First-principles data

Within PBE, a (110) film of TiN (about 9 Å thick, with Cr for the outermost Ti) is found to have an average DOS within approximately ±0.2 eV of the Fermi level of 0.538 states/eV per atom and a spin polarization around the Fermi energy of 29.48 %.
A neutral Pb vacancy in Na2CdPb (F-43m) (32-atom cell, from the pure elements) was studied in PBE+D3(BJ) (remark: doubtful: it includes the strain energy of another functional's geometry), where its defect formation energy equals 1.22 eV.
Within PBEsol, a neutral S vacancy (next to 3 Mg and 1 Zn) in MgZn3S2Se2 (P3m1) (32-atom cell, from the pure elements) is found to have a defect formation energy of 3.83 eV.
tetragonal AgCuIn$_4$ (I422) was studied in PET-OMAD-S (machine-learned potential) (remark: without LO-TO splitting), where its ω$_{max}$(Γ) equals 180 cm-1.
Within optB86b-vdW, the Bi$_{\mathrm{Si}}$ defect (site 3 of 6) in monoclinic SiGe (Pm) (1 in 12) (remark: doubtful: it includes the strain energy of another functional's geometry) is found to have a substitutional energy of 1.55 eV.
Within PET-MAD-S 1.6 (machine-learned potential), WMoSi4 (Cmmm) is found to have a wavenumber of the lowest-lying optical phonon at the Brillouin zone centre (negative if imaginary) of 196.0 cm-1.
A sheet of In$_2$GaSe$_4$ was studied in revPBE (remark: doubtful), where its WF equals 3.92 eV.
The neutral V$_{\mathrm{As}}$ defect (next to 2 Al and 2 In) in orthorhombic InGaAlAs$_3$ (Imm2) (30-atom cell) was studied in PBEsol (remark: doubtful: the moment doesn't fit the electron count, so bands are partly filled on this k-mesh), where its total spin moment m$_s$ of the cell equals 0.628 μ_B and its max. atomic spin moment m$_s$ equals 0.035 μ_B.
Ti substituting for Nb in Li2NbBiO6 (R-3) (1 in 4) was studied in PBE, where its substitutional energy equals 1.82 eV.
Within rVV10, monoclinic Sn$_2$AsPCl$_2$ (Pm) is found to have a Hill-averaged shear modulus G$_H$ of 12.69 GPa, a modulus of elasticity (Hill average) of 32.80 GPa and a VRH Poisson's ratio of 0.293.
The (010) surface of Au2O3 (Fdd2) (9.7 Å film) was studied in PBE, where its γ$_{surf}$ equals 1.09 J/m2.
The (001) surface of ThGeO4 (I41/a) (14.3 Å film) was studied in r²SCAN, where its γ$_{surf}$ equals 1.08 J/m2.